MoWTe2S2, two-dimensional crystal by GGA-PBE -> electron affinity 3.69 eV
CoRuGeSi [P21] by GGA-PBEsol -> D(E) averaged from about 0.2 eV below to about 0.2 eV above EF 0.481 states/eV per atom, spin polarization near EF -21.59 %, maximum local spin moment 0.743 μ_B
In2AlSb3 [I-4m2], (100) surface, 9.1 Å film by LAK (remark: doubtful: it includes the strain energy of another functional's geometry) -> surface energy per unit area 0.49 J/m^2
C40 niobium disilicide(0001) [P6222], d_slab = 4.4 Å by GGA-PBEsol -> D(E) averaged from about 0.2 eV below to about 0.2 eV above EF 0.561 states/eV per atom
Al6As2PSb3 [P31m] by r²SCAN -> bulk modulus B0 65 GPa
Pt2NiCo [I4/mmm] by EAM (force field) -> S-wave velocity of the polycrystalline material 1.919 km/s, Debye characteristic temperature from elastic data 275.9 K
sinoite (disilicon dinitride oxide), (010) surface plane, d_slab = 5.5 Å by GGA-PBE -> electron affinity 3.14 eV
B1 lead telluride by MACE-MPA-0 (machine-learned potential) -> maximum zone-centre vibrational frequency of the computational cell 67.23 cm-1